First-principles data

r²SCAN gives a-Si17.5Al11.7B7.3O63.5 (remark: a learned potential made the glass) a static dielectric constant of 4.48. r²SCAN predicts that a-Zr23Si6.6Ta3.3O67.2 (remark: a learned potential made the glass) has a static dielectric constant of 18.9. r²SCAN predicts that a-Sn16.2In7.7Al7.4Ga5.5O63.2 (remark: a learned potential made the glass) has a static dielectric constant of 14.1. r²SCAN predicts that amorphous Si34N29C28B9 at 2.743 g/cm³ (remark: a learned potential made the glass) has a static dielectric constant of 9.58. r²SCAN predicts that amorphous arsenic-antimony-selenium (35 at.% As, 24 at.% Sb and 41 at.% Se) (remark: a learned potential made the glass) has a static dielectric constant of 18.1. r²SCAN predicts that a-Al23.6Sc16.4O60 (remark: a learned potential made the glass) has a static dielectric constant of 13.1. r²SCAN gives a-Sn16.4Zn11.5W7O65.2 (remark: a learned potential made the glass) a static dielectric constant of 13.3. r²SCAN gives amorphous Pb50Ti26La14W10 oxide (remark: a learned potential made the glass) a static dielectric constant of 21.3. r²SCAN predicts that a-Mg13Zn13Sn9.9In7.3O56.8 (remark: a learned potential made the glass) has a static dielectric constant of 14.0. r²SCAN predicts that a-Hf15.1Zr13.7Y5.5O65.8 (remark: a learned potential made the glass) has a static dielectric constant of 20.6. r²SCAN gives a-Si:H (78 at.% Si and 22 at.% H, 2.140 g/cm3) (remark: a learned potential made the glass) a static dielectric constant of 12.0. r²SCAN gives amorphous germanium-selenium-sulfur (7 at.% Ge, 11 at.% Se and 82 at.% S) (remark: a learned potential made the glass) a static dielectric constant of 5.01. r²SCAN predicts that a-Sn17.2Al8.2Si7.2Zn3.2O64.2 (remark: a learned potential made the glass) has a static dielectric constant of 11.2. r²SCAN gives a-Hf26.5Ta5.8O67.6 (remark: a learned potential made the glass) a static dielectric constant of 19.1. r²SCAN predicts that a-In20Zn12.8Ga9.8O57.4 (remark: a learned potential made the glass) has a static dielectric constant of 13.2. r²SCAN gives a-B7N3 (3.190 g/cm3) (remark: a learned potential made the glass) a static dielectric constant of 11.8.